InGaZnO4 (P2/m), Mg(Zn)–N(O) complex, cation-ordered model, O sublattice site surrounded by 2 Ga + 2 Zn at 1.99 Å on average, spin moment 1 μB at charge +2 and 0 μB at charge +1, higher-energy local minimum at charge +1
functional: r2SCAN meta-GGA
remark: one charge is never the lowest (negative U); the pair isn't bound at some charges; from an extrapolated curve; such values missed their lab check
energy released on relaxing charge state +2 from the equilibrium geometry of charge state +1 to its own: 1.06 eV
Huang–Rhys factor S for relaxation in charge state +2 from the geometry of charge state +1: 27

GaN, P(N)–F(i) complex, net spin moment: 1 μB for charge 0, 0 μB for charge -1
functional: r2SCAN meta-GGA
remark: one charge is never the lowest (negative U); from an extrapolated curve; such values missed their lab check
energy released on relaxing charge state 0 from the equilibrium geometry of charge state -1 to its own: 0.52 eV
Huang–Rhys factor S for relaxation in charge state 0 from the geometry of charge state -1: 14

3C-SiC (F-43m), O on C's site, net spin 0 μB at charge +2 and 1 μB at charge +1
functional: HSE06 hybrid DFT
remark: such values missed their lab check
energy released on relaxing charge state +2 from the equilibrium geometry of charge state +1 to its own: 0.12 eV
Huang–Rhys factor S for relaxation in charge state +2 from the geometry of charge state +1: 1.1
ħΩ (charge +2, +2/+1 configuration coordinate): 81 meV
energy released on relaxing charge state +1 from the equilibrium geometry of charge state +2 to its own: 0.11 eV
Huang–Rhys factor S for relaxation in charge state +1 from the geometry of charge state +2: 1.1
ħΩ (charge +1, +2/+1 configuration coordinate): 79 meV

AlN, point defect P(Al), total magnetic moment 1 μB for q = +1 and 0 μB for q = 0, metastable configuration at q = 0
functional: DD-r2SCAN
remark: one charge is never the lowest (negative U); such values missed their lab check
energy released on relaxing charge state +1 from the equilibrium geometry of charge state 0 to its own: 2.11 eV
energy released on relaxing charge state 0 from the equilibrium geometry of charge state +1 to its own: 2.40 eV

alpha-Al2O3 (R-3c), point defect Tc(Al), net spin moment: 1 μB for charge -1, 0 μB for charge -2
functional: HSE06 hybrid DFT
remark: a lower electronic state was found; such values missed their lab check
energy released on relaxing charge state -1 from the equilibrium geometry of charge state -2 to its own: 1.28 eV
Huang–Rhys factor S for relaxation in charge state -1 from the geometry of charge state -2: 19
ħΩ (charge -1, -1/-2 configuration coordinate): 57 meV
energy released on relaxing charge state -2 from the equilibrium geometry of charge state -1 to its own: 1.19 eV
Huang–Rhys factor S for relaxation in charge state -2 from the geometry of charge state -1: 18
ħΩ (charge -2, -1/-2 configuration coordinate): 55 meV

β-Si3N4, B(Si)–V(N) complex, N site with 3 Si ligands, mean bond length 1.73 Å, net spin moment 0 μB when the charge is +2 and 1 μB when it is +1
functional: DD-r2SCAN
remark: one charge is never the lowest (negative U); such values missed their lab check
energy released on relaxing charge state +2 from the equilibrium geometry of charge state +1 to its own: 1.98 eV
Huang–Rhys factor S for relaxation in charge state +2 from the geometry of charge state +1: 61
ħΩ (charge +2, +2/+1 configuration coordinate): 30 meV
energy released on relaxing charge state +1 from the equilibrium geometry of charge state +2 to its own: 2.26 eV
Huang–Rhys factor S for relaxation in charge state +1 from the geometry of charge state +2: 55
ħΩ (charge +1, +2/+1 configuration coordinate): 38 meV

HfZrO4 (Pc), C on O's site, on the O site with 1 Hf + 2 Zr neighbours at a mean 2.11 Å, net spin 0 μB at charge 0 and 1 μB at charge -1, in a metastable form at charge -1
functional: r2SCAN meta-GGA
remark: one charge is never the lowest (negative U); a lower electronic state was found; from an extrapolated curve; such values missed their lab check
energy released on relaxing charge state -1 from the equilibrium geometry of charge state 0 to its own: 3.00 eV

monoclinic ZrO2 (P21/c), point defect N(O), O site with 3 Zr ligands, mean bond length 2.09 Å, net spin moment 0 μB when the charge is +1 and 1 μB when it is 0
functional: DD-r2SCAN
remark: one charge is never the lowest (negative U); a lower electronic state was found; from an extrapolated curve; such values missed their lab check
energy released on relaxing charge state 0 from the equilibrium geometry of charge state +1 to its own: 4.09 eV

Si, Ge(Si)–Zn(Si) complex, net spin moment: 2 μB for charge 0, 1 μB for charge -1
functional: r2SCAN meta-GGA
remark: the spin is unsure; depends on the cell's size; such values missed their lab check
energy released on relaxing charge state 0 from the equilibrium geometry of charge state -1 to its own: 0.05 eV
Huang–Rhys factor S for relaxation in charge state 0 from the geometry of charge state -1: 2.4
ħΩ (charge 0, 0/-1 configuration coordinate): 21 meV
energy released on relaxing charge state -1 from the equilibrium geometry of charge state 0 to its own: 0.04 eV
Huang–Rhys factor S for relaxation in charge state -1 from the geometry of charge state 0: 1.8
ħΩ (charge -1, 0/-1 configuration coordinate): 21 meV

quartz (SiO2) (P3221), Al(Si)–H(i) complex, net spin moment: 0 μB for charge 0, 1 μB for charge -1
functional: r2SCAN meta-GGA
remark: one charge is never the lowest (negative U); from an extrapolated curve; such values missed their lab check
energy released on relaxing charge state -1 from the equilibrium geometry of charge state 0 to its own: 2.98 eV

anatase TiO2, point defect N(O), net spin moment: 0 μB for charge +7, 1 μB for charge +6
functional: HISS
remark: it has rearranged away from the named sites; the same atoms are lower as another defect; one charge is never the lowest (negative U); an unsure charge correction; such values missed their lab check
energy released on relaxing charge state +7 from the equilibrium geometry of charge state +6 to its own: 2.14 eV
Huang–Rhys factor S for relaxation in charge state +7 from the geometry of charge state +6: 70
ħΩ (charge +7, +7/+6 configuration coordinate): 28 meV
energy released on relaxing charge state +6 from the equilibrium geometry of charge state +7 to its own: 1.78 eV
Huang–Rhys factor S for relaxation in charge state +6 from the geometry of charge state +7: 45
ħΩ (charge +6, +7/+6 configuration coordinate): 36 meV

rutile SnO2 (P42/mnm), point defect V(O), net spin moment: 0 μB for charge +2, 1 μB for charge +1
functional: r2SCAN meta-GGA
remark: from an extrapolated curve; such values missed their lab check
energy released on relaxing charge state +1 from the equilibrium geometry of charge state +2 to its own: 0.68 eV
Huang–Rhys factor S for relaxation in charge state +1 from the geometry of charge state +2: 23

bixbyite In2O3, point defect Re(In), In site with 6 O ligands, mean bond length 2.19 Å, net spin moment 1 μB when the charge is +3 and 2 μB when it is +2
functional: HSE06 hybrid DFT
remark: such values missed their lab check
energy released on relaxing charge state +3 from the equilibrium geometry of charge state +2 to its own: 0.98 eV
Huang–Rhys factor S for relaxation in charge state +3 from the geometry of charge state +2: 23
ħΩ (charge +3, +3/+2 configuration coordinate): 38 meV
energy released on relaxing charge state +2 from the equilibrium geometry of charge state +3 to its own: 1.04 eV
Huang–Rhys factor S for relaxation in charge state +2 from the geometry of charge state +3: 25
ħΩ (charge +2, +3/+2 configuration coordinate): 37 meV

β-Ga2O3 (C2/m), Pb on Ga's site, on the Ga site with 6 O neighbours at a mean 2.00 Å, net spin 0 μB at charge +1 and 1 μB at charge 0
functional: HSE06 hybrid DFT
remark: one charge is never the lowest (negative U); from an extrapolated curve; such values missed their lab check
energy released on relaxing charge state 0 from the equilibrium geometry of charge state +1 to its own: 1.07 eV
Huang–Rhys factor S for relaxation in charge state 0 from the geometry of charge state +1: 26

cuprite (Cu2O), point defect Zn(Cu), net spin moment: 0 μB for charge +1, 1 μB for charge 0
functional: DD-r2SCAN
remark: such values missed their lab check
energy released on relaxing charge state +1 from the equilibrium geometry of charge state 0 to its own: 0.31 eV
Huang–Rhys factor S for relaxation in charge state +1 from the geometry of charge state 0: 41
ħΩ (charge +1, +1/0 configuration coordinate): 7 meV
energy released on relaxing charge state 0 from the equilibrium geometry of charge state +1 to its own: 0.31 eV
Huang–Rhys factor S for relaxation in charge state 0 from the geometry of charge state +1: 20
ħΩ (charge 0, +1/0 configuration coordinate): 14 meV

GaAs, N(As)–H(i) complex, total magnetic moment 1 μB for q = 0 and 0 μB for q = -1, metastable configuration at q = 0
functional: HISS
remark: such values missed their lab check
energy released on relaxing charge state -1 from the equilibrium geometry of charge state 0 to its own: 0.83 eV

cubic Y2O3, point defect O(i), net spin moment: 0 μB for charge +2, 1 μB for charge +1
functional: HISS
remark: from an extrapolated curve; such values missed their lab check
energy released on relaxing charge state +2 from the equilibrium geometry of charge state +1 to its own: 2.63 eV

Ge, V(Ge)–Li(i) complex, net spin moment: 2 μB for charge -1, 1 μB for charge -2
functional: HSE06 hybrid DFT
remark: the spin is unsure; less sure for a partly filled level; depends on the cell's size; such values missed their lab check
energy released on relaxing charge state -1 from the equilibrium geometry of charge state -2 to its own: 0.04 eV
Huang–Rhys factor S for relaxation in charge state -1 from the geometry of charge state -2: 2.9
ħΩ (charge -1, -1/-2 configuration coordinate): 14 meV
energy released on relaxing charge state -2 from the equilibrium geometry of charge state -1 to its own: 0.05 eV
Huang–Rhys factor S for relaxation in charge state -2 from the geometry of charge state -1: 3.3
ħΩ (charge -2, -1/-2 configuration coordinate): 16 meV

monoclinic HfO2, Sn(Hf)–H(i) complex, net spin moment: 0 μB for charge +1, 1 μB for charge 0
functional: r2SCAN meta-GGA
remark: one charge is never the lowest (negative U); such values missed their lab check
energy released on relaxing charge state +1 from the equilibrium geometry of charge state 0 to its own: 1.24 eV
Huang–Rhys factor S for relaxation in charge state +1 from the geometry of charge state 0: 23
ħΩ (charge +1, +1/0 configuration coordinate): 49 meV
ħΩ (charge 0, +1/0 configuration coordinate): 40 meV

sinoite (Si2N2O), point defect Sb(Si), total magnetic moment 1 μB for q = -2 and 0 μB for q = -3, metastable configuration at q = -2
functional: HISS
remark: one charge is never the lowest (negative U); the same atoms are lower as another defect; such values missed their lab check
energy released on relaxing charge state -2 from the equilibrium geometry of charge state -3 to its own: 1.37 eV
Huang–Rhys factor S for relaxation in charge state -2 from the geometry of charge state -3: 34
ħΩ (charge -2, -2/-3 configuration coordinate): 35 meV
energy released on relaxing charge state -3 from the equilibrium geometry of charge state -2 to its own: 1.40 eV
Huang–Rhys factor S for relaxation in charge state -3 from the geometry of charge state -2: 40
ħΩ (charge -3, -2/-3 configuration coordinate): 31 meV

MgO, point defect N(O), net spin moment: 1 μB for charge +2, 2 μB for charge +1
functional: HSE06 hybrid DFT
remark: one charge is never the lowest (negative U); a lower electronic state was found; from an extrapolated curve; such values missed their lab check
energy released on relaxing charge state +2 from the equilibrium geometry of charge state +1 to its own: 2.43 eV

diamond (C), point defect Zr(C), net spin moment: 0 μB for charge 0, 1 μB for charge -1
functional: r2SCAN meta-GGA
remark: such values missed their lab check
energy released on relaxing charge state 0 from the equilibrium geometry of charge state -1 to its own: 0.09 eV
Huang–Rhys factor S for relaxation in charge state 0 from the geometry of charge state -1: 3.6
ħΩ (charge 0, 0/-1 configuration coordinate): 26 meV
ħΩ (charge -1, 0/-1 configuration coordinate): 23 meV